First-principles data

According to GGA-PBEsol, MnFe2Ni3 (P4/nmm) (remark: without LO-TO splitting) has an ω_max(Γ) of 309 cm^-1.

At the BEEF-vdW level, the (100) surface of BaPdSn3 (I4mm) (4.9 Å film) shows a workfunction of 3.93 eV.

At the r2SCAN+D3(BJ) level, the (010) facet of monoclinic rubidium potassium selenide RbKSe₅ (No. 8) (film thickness 21.0 Å) shows a calculated lowest direct bandgap of 1.060 eV.

At the HSE level, Pb substituting for Cu (site 1 of 2) in kesterite Cu2ZnGeS4 (I-4) (1 in 8) (remark: doubtful: it includes the strain energy of another functional's geometry) shows an energy of substitution of 2.97 eV.

At the r2SCAN+SOC level, Y_La in hexagonal lanthanum gold zinc silicide La₂AuZnSi₂ (No. 187) (site fraction 1/8) shows a mean density of states in a window of roughly ±0.4 eV centred on EF of 0.590 states/eV per atom.

At the r²SCAN level, Cd2Si2AsP3 (C2) shows a CBM effective mass of 0.34 mₑ.

At the HSE level, the (001) surface of MgZrSb (I4/mmm) (14.7 Å film) shows a mean density of states in a window of roughly ±0.2 eV centred on EF of 0.461 states/eV per atom.

At the r²SCAN level, the (010) facet of monoclinic In₃GaPSb₃ (No. 8) (film thickness 11.1 Å) shows an E_vac − E_CBM of 3.95 eV.

According to r²SCAN, the (112̄0) facet of trigonal Si₄CGe₃ (No. 156) (film thickness 9.2 Å) has a surface energy of 0.55 J m-2.

According to r²SCAN, cubic intermetallic HfCoNi₄ (No. 216) has a mean density of states in a window of roughly ±0.4 eV centred on EF of 0.806 states/eV per atom, a spin polarization P close to the Fermi level of -39.17 % and a largest atomic spin magnetic moment of 1.830 Bohr magnetons.

At the GGA-PBEsol level, neutral V_Pt (site 3 of 4) in tetragonal intermetallic MoPt₉In₂ (No. 123) (24-atom supercell, referenced to the pure elements) shows a formation enthalpy of 1.24 eV.

According to vdW-DF-cx, the (110) facet of triclinic BaAs₂Te₂Se₆ (No. 2) (film thickness 4.3 Å) (remark: doubtful: it includes the strain energy of another functional's geometry) has a surface energy of 0.29 J m-2.

According to HSE, the (112̄0) facet of trigonal Hg₂Zn₂S₃Te (No. 156) (film thickness 6.1 Å) has an ionization potential (IP) of 5.96 eV.

According to r2SCAN+D3(BJ), a 2D sheet of CdI2-type calcium iodide (1 layer thick) has a CBM effective mass of 0.64 mₑ.

According to GGA-PBEsol, the (100) facet of tetragonal intermetallic MnAuAg (No. 107) (film thickness 6.6 Å) has a surface energy of 1.53 J m-2.

At the GGA-PBEsol level, Bi_Sn (next to 3 Ag and 6 Lu) in trigonal intermetallic LuAgSn (No. 157) (site fraction 1/9) shows an energy of substitution of 0.57 eV.

According to optPBE-vdW, neutral V_Au (site 2 of 4) in trigonal intermetallic Au₄AgCu₂Sn₅ (No. 156) (supercell of 36 atoms) has a mean density of states in a window of roughly ±0.4 eV centred on EF of 0.400 states/eV per atom.

According to HSE, Au_Mg in orthorhombic intermetallic Mg₂Ag₅Cu (No. 55) (site fraction 1/8) has an energy of substitution of 0.32 eV.

At the r2SCAN+D3(BJ) level, a sheet of Sb3AsSe6 (P21/m) (1 layer) shows a CBM effective mass of 0.67 mₑ.

According to WC, rhombohedral titanium chromium silicide Ti₃Cr₃Si₂ (No. 155) has a calculated electronic band gap of 0.00 eV.

According to HSE, monoclinic Zn₃Sn₂SiO₉ (No. 5) has a density of 4.309 g/cm^3, a mean distance to the closest neighbouring atom of 1.836 Å, an a of 8.452 Å, a b-axis lattice constant of 8.760 Å, a c of 6.510 Å and a conventional-cell β of 104.4 °.

According to r²SCAN, orthorhombic intermetallic VFe₂Pd₆ (No. 69) (remark: doubtful) has a formation energy of -0.24 eV/atom.

According to optPBE-vdW, I substituting for S (next to 3 W) in WMoS2Te2 (P21/m) (1 in 8) has an energy of substitution of 0.84 eV.

According to r2SCAN+SOC, the (001) facet of monoclinic intermetallic V₂CuGa (No. 11) (film thickness 8.3 Å) has a mean density of states in a window of roughly ±0.2 eV centred on EF of 0.797 states/eV per atom.

According to GGA-PBEsol, the (112̄0) facet of rhombohedral intermetallic WCo (No. 166) (film thickness 8.0 Å) has a workfunction of 4.26 eV.

According to HSE, tetragonal Zr₄CN (No. 109) has a mean density of states in a window of roughly ±0.4 eV centred on EF of 0.433 states/eV per atom.

At the PET-OMat-S (machine-learned potential) level, orthorhombic scandium platinum tin germanide Sc₈Pt₆SnGe (No. 42) shows a maximum zone-centre phonon frequency ω_max of the modelled cell of 270.2 cm^-1 and a ΔE_mix vs. Pmm2 Sc₄Pt₃Ge and Pmm2 Sc₄Pt₃Sn of 7.392 meV atom⁻¹.

According to r2SCAN+SOC, neutral V_Ga in hexagonal intermetallic Ca₂Cu₃Ga (No. 194) (supercell of 36 atoms) has a mean density of states in a window of roughly ±0.4 eV centred on EF of 0.448 states/eV per atom.

According to r²SCAN, neutral V_Ni in triclinic ruthenium platinum nickel silicide RuPtNi₂Si₈ (No. 2) (36-atom supercell, referenced to the pure elements) has a formation enthalpy of 2.82 eV.

At the HSE level, AgSbS (Pnma) shows a calculated electronic band gap of 0.86 eV.

According to HSE, Ag_Cd in tetragonal cadmium germanium nitride (No. 122) (6.25% Ag-doped) (remark: doubtful) has a calculated largest eigenvalue gap in the neighborhood of the Fermi level of 1.200 eV.

At the LDA level, the (112̄0) facet of rhombohedral intermetallic LaNiCu₂ (No. 160) (film thickness 8.2 Å) shows a mean density of states in a window of roughly ±0.2 eV centred on EF of 0.666 states/eV per atom.